Computed values

With GW (G0W0@HSE06), we obtain for MgSnBr6 [R-3] (+1.5% biaxial strain in the (0001) plane) a theoretical band gap of 3.17 eV. With DFT-PBEsol, we obtain for MnCo2Sn [Fm-3m] (+3% biaxial strain in the (001) plane) a theoretical band gap of 0.00 eV. Calculations on trigonal C6 Cr1 Mo1 Si4 [P3m1] with DFT-PBEsol yield a theoretical band gap of 0.00 eV. Experiment gives PtSi (phase not stated) a band gap of 0 eV (metallic, no gap). Calculations on PtSi [P4/nmm] with hybrid DFT (HSE06) yield a theoretical band gap of 0.00 eV. Calculations on FeIr3 [P4/mmm] (+2.4% biaxial strain in the (110) plane) with AM05 yield a theoretical band gap of 0.00 eV. With RS-DDH, we obtain for rhombohedral Al1 C1 Lu1 O1 [R-3m] (on the lattice of ScAlCO) a theoretical band gap of 1.09 eV. With TASK, we obtain for rhombohedral magnesium mercury zinc sulfide (MgHgZn2S4) [R3m] (+2.4% biaxial strain in the (0001) plane, other dimensions held) a theoretical band gap of 2.04 eV. Calculations on trigonal titanium vanadium aluminum carbide (Ti3VAl2C2) [P3m1] with HSE12 yield a theoretical band gap of 0.00 eV. With HSEsol, we obtain for monoclinic As4 Ga2 In3 P1 [Cm] a theoretical band gap of 0.81 eV. With DFT (r2SCAN), we obtain for rhombohedral barium hafnium antimonide (BaHfSb2) [R-3m] (on the lattice of BaHfAs2) a theoretical band gap of 0.00 eV. With hybrid DFT (HSE06), we obtain for orthorhombic hafnium titanium silicide (Hf2TiSi6) [C222] a theoretical band gap of 0.00 eV. With hybrid DFT (HSE06), we obtain for trigonal barium antimonide (Ba3Sb2) [P-3m1] a theoretical band gap of 0.71 eV. Calculations on Cs5AuBr4 [I4/mmm] with TASK yield a theoretical band gap of 4.77 eV. Calculations on tetragonal B1 In1 N2 [P-4m2] with TPSSh yield a theoretical band gap of 1.47 eV. With hybrid DFT (HSE06), we obtain for monoclinic Al4 As1 Sb3 [P21] a theoretical band gap of 0.42 eV. With HISS, we obtain for rhombohedral cesium rubidium copper antimonide (Cs3Rb2CuSb2) [R-3m] (+4.5% shear strain between [0001] and [11-20]) a theoretical band gap of 1.81 eV. Calculations on Sr2MgS3 [P-3m1] with hybrid DFT (HSE06) yield a theoretical band gap of 3.46 eV. Calculations on rhombohedral intermetallic V4Cr [R-3m] (at 12 GPa) with DFT (LDA) yield a theoretical band gap of 0.00 eV. With HSE12, we obtain for tetragonal In5 P4 Sb1 [I-4m2] a theoretical band gap of 0.96 eV. With hybrid DFT (HSE06), we obtain for CuAlSn [F-43m] a theoretical band gap of 0.00 eV. With DFT (LDA), we obtain for hexagonal hafnium lead nitride (Hf2PbN) [P63/mmc] a theoretical band gap of 0.00 eV. Calculations on trigonal Ge1 Pb1 Si4 [P3m1] with HSE12s yield a theoretical band gap of 0.00 eV. Calculations on monoclinic Cd5 S4 Se1 [Cm] (+4.5% uniaxial strain along [010]) with M08-HX yield a theoretical band gap of 3.88 eV. Calculations on monoclinic barium oxide (BaO4) [P2/m] (on the lattice of CaO4) with r2SCAN+D3(BJ) yield a theoretical band gap of 0.00 eV. Calculations on Al3Ti3In2 [Amm2] (on the lattice of Mg3Ti3In2) with DFT-PBEsol yield a theoretical band gap of 0.00 eV. Calculations on rhombohedral Ge1 Si10 Sn3 [R3m] with mTASK yield a theoretical band gap of 0.71 eV. With N12-SX, we obtain for monoclinic sodium thallium indium bromide (Na2TlInBr4) [P2/m] (-3% uniaxial strain along [100]) a theoretical band gap of 3.29 eV. Calculations on tetragonal indium gallium aluminum antimonide (InGaAl2Sb4) [P-4m2] (at 3 GPa) with DFT (LDA) yield a theoretical band gap of 0.50 eV. With hybrid DFT (HSE06), we obtain for rhombohedral As2 Ba4 Br1 H1 [R-3m] (+3% biaxial strain in the (0001) plane) a theoretical band gap of 2.03 eV. With DFT (LDA), we obtain for orthorhombic intermetallic AuCu [Pmma] a theoretical band gap of 0.00 eV. With HSEsol+SOC, we obtain for Ca3AuAl3Si2 [P-62m] (on the lattice of Ca3NiAl3Si2) a theoretical band gap of 0.00 eV. Calculations on MgVI4 [P2/m] with GW (G0W0@r2SCAN) yield a theoretical band gap of 2.99 eV.